Calculated properties

According to binary-encounter-Bethe (BEB) theory on G0W0 levels//ωB97X-D3(BJ), gaseous Fe(CO)4(PMe3) (name: tetracarbonyl(trimethylphosphine)iron) (remark: not checked against measurements) has a total electron-impact ionization cross section at 50 eV of 26.0 Å², a total electron-impact ionization cross section at 70 eV of 28.5 Å², a total electron-impact ionization cross section at 100 eV of 28.7 Å², a total electron-impact ionization cross section at 200 eV of 24.1 Å², a total electron-impact ionization cross section at 500 eV of 14.9 Å² and a total electron-impact ionization cross section at 1000 eV of 9.25 Å².

At the binary-encounter-Bethe (BEB) theory on G0W0 levels//ωB97X-D3(BJ) level, gaseous RhCp(vtms) (name: (cyclopentadienyl)(vinyltrimethylsilane)rhodium) (remark: not checked against measurements) shows a total electron-impact ionization cross section at 50 eV of 38.1 Å², a total electron-impact ionization cross section at 70 eV of 39.5 Å², a total electron-impact ionization cross section at 100 eV of 38.0 Å², a total electron-impact ionization cross section at 200 eV of 29.7 Å², a total electron-impact ionization cross section at 500 eV of 17.3 Å² and a total electron-impact ionization cross section at 1000 eV of 10.4 Å².

According to binary-encounter-Bethe (BEB) theory on G0W0 levels//ωB97X-D3(BJ), gaseous IrCp(OH2) (name: aqua(cyclopentadienyl)iridium) (remark: not checked against measurements; a ground state's spin is unsure) has a total electron-impact ionization cross section at 50 eV of 25.0 Å², a total electron-impact ionization cross section at 70 eV of 25.6 Å², a total electron-impact ionization cross section at 100 eV of 24.5 Å², a total electron-impact ionization cross section at 200 eV of 19.1 Å², a total electron-impact ionization cross section at 500 eV of 11.2 Å² and a total electron-impact ionization cross section at 1000 eV of 6.74 Å².

At the binary-encounter-Bethe (BEB) theory on G0W0 levels//ωB97X-D3(BJ) level, gaseous RuCpMe(CO) (name: carbonyl(cyclopentadienyl)(methyl)ruthenium) (remark: not checked against measurements) shows a total electron-impact ionization cross section at 50 eV of 24.1 Å², a total electron-impact ionization cross section at 70 eV of 25.4 Å², a total electron-impact ionization cross section at 100 eV of 24.7 Å², a total electron-impact ionization cross section at 200 eV of 19.7 Å², a total electron-impact ionization cross section at 500 eV of 11.7 Å² and a total electron-impact ionization cross section at 1000 eV of 7.10 Å².

According to binary-encounter-Bethe (BEB) theory on G0W0 levels//ωB97X-D3(BJ), gaseous Ge(NH2)3 (name: triamidogermanium) (remark: not checked against measurements) has a total electron-impact ionization cross section at 50 eV of 11.9 Å², a total electron-impact ionization cross section at 70 eV of 12.4 Å², a total electron-impact ionization cross section at 100 eV of 12.0 Å², a total electron-impact ionization cross section at 200 eV of 9.42 Å², a total electron-impact ionization cross section at 500 eV of 5.49 Å² and a total electron-impact ionization cross section at 1000 eV of 3.31 Å².

At the binary-encounter-Bethe (BEB) theory on G0W0 levels//ωB97X-D3(BJ) level, gaseous Ru(acac)(cod) (name: (acetylacetonato)(1,5-cyclooctadiene)ruthenium) (remark: not checked against measurements) shows a total electron-impact ionization cross section at 50 eV of 43.9 Å², a total electron-impact ionization cross section at 70 eV of 46.2 Å², a total electron-impact ionization cross section at 100 eV of 44.9 Å², a total electron-impact ionization cross section at 200 eV of 35.7 Å², a total electron-impact ionization cross section at 500 eV of 21.0 Å² and a total electron-impact ionization cross section at 1000 eV of 12.7 Å².

According to binary-encounter-Bethe (BEB) theory on G0W0 levels//ωB97X-D3(BJ), gaseous In(OH2) (name: aquaindium) (remark: not checked against measurements) has a total electron-impact ionization cross section at 50 eV of 8.46 Å², a total electron-impact ionization cross section at 70 eV of 8.47 Å², a total electron-impact ionization cross section at 100 eV of 8.03 Å², a total electron-impact ionization cross section at 200 eV of 6.39 Å², a total electron-impact ionization cross section at 500 eV of 3.89 Å² and a total electron-impact ionization cross section at 1000 eV of 2.41 Å².

According to binary-encounter-Bethe (BEB) theory on G0W0 levels//ωB97X-D3(BJ), gaseous Nb(OMe)3 (name: trimethoxoniobium) (remark: not checked against measurements) has a total electron-impact ionization cross section at 50 eV of 20.1 Å², a total electron-impact ionization cross section at 70 eV of 21.2 Å², a total electron-impact ionization cross section at 100 eV of 20.8 Å², a total electron-impact ionization cross section at 200 eV of 16.7 Å², a total electron-impact ionization cross section at 500 eV of 9.96 Å² and a total electron-impact ionization cross section at 1000 eV of 6.07 Å².